1. zincblende BP, under uniaxial strain of -3.6% in the [001] direction: BLYP energy relative to the unstrained cell 15.41 meV/atom, uniaxial stress, positive in tension -11.11 GPa
2. B2PSb (space group R3m), +1% uniaxial strain along [11-20]: SevenNet-l3i5+D3(BJ) (machine-learned potential) volume 14.3 Å³/atom